Computed values

tetragonal Ta-V-Ir compound TaVIr2 (P4/mmm) | PET-OMat-S (machine-learned potential) | frequency of the lowest Γ-point optical mode (negative values denote imaginary frequencies): 85.40 cm-1
rhombohedral Sn3GeSi6 (R3m) | PET-MAD-S 1.6 (machine-learned potential) | frequency of the lowest Γ-point optical mode (negative values denote imaginary frequencies): 40.71 cm-1
tetragonal RbN2 (rubidium nitride) (I4/mmm) | LDA | frequency of the lowest Γ-point optical mode (negative values denote imaginary frequencies): 196.0 cm-1
α-Ti (P63/mmc), +3.6% shear deformation between [0001] and [1-100] | revPBE | frequency of the lowest Γ-point optical mode (negative values denote imaginary frequencies): 130.6 cm-1
trigonal BiAlPAs (P3m1), lattice fixed to that of InAlPAs | GGA-PBEsol | frequency of the lowest Γ-point optical mode (negative values denote imaginary frequencies): -46.04 cm-1
CuAu-I GaAlAs2 | PET-OMat-S (machine-learned potential) | frequency of the lowest Γ-point optical mode (negative values denote imaginary frequencies): 84.23 cm-1
trigonal Rb2PtC2 (rubidium platinum carbide) (P-3m1) | r²SCAN | frequency of the lowest Γ-point optical mode (negative values denote imaginary frequencies): 38.45 cm-1
orthorhombic In2PAs (Pca21) | PET-MAD-S 1.6 (machine-learned potential) | frequency of the lowest Γ-point optical mode (negative values denote imaginary frequencies): 54.14 cm-1
TaMo (Pm-3m), +3.6% shear strain between [001] and [110] | GGA-PBEsol | frequency of the lowest Γ-point optical mode (negative values denote imaginary frequencies): 225.3 cm-1
hexagonal InGaS2 (indium gallium sulfide) (P-6m2), 1.5 GPa | PBE+D3(BJ) | frequency of the lowest Γ-point optical mode (negative values denote imaginary frequencies): 26.98 cm-1
cubic ScPb2PTe6 (Fm-3m) | PET-MAD-S 1.6 (machine-learned potential) | frequency of the lowest Γ-point optical mode (negative values denote imaginary frequencies): -91.36 cm-1
orthorhombic GeS (Pnma), +2.4% (100) biaxial strain | LDA | frequency of the lowest Γ-point optical mode (negative values denote imaginary frequencies): 51.76 cm-1
Ba3TaTi2O9 (P4/mmm) | SevenNet-l3i5 (machine-learned potential) | frequency of the lowest Γ-point optical mode (negative values denote imaginary frequencies): 61.53 cm-1
zinc-blende InAs (F-43m), +4.5% shear strain between [001] and [110] | GGA-PBEsol | frequency of the lowest Γ-point optical mode (negative values denote imaginary frequencies): 205.8 cm-1
BaSrZr2O6 (P4/mmm) | GGA-PBEsol | frequency of the lowest Γ-point optical mode (negative values denote imaginary frequencies): -44.44 cm-1
tetragonal CuGaS2 (copper gallium sulfide) (P4/mmm) | PBE+D3(BJ) | frequency of the lowest Γ-point optical mode (negative values denote imaginary frequencies): 72.74 cm-1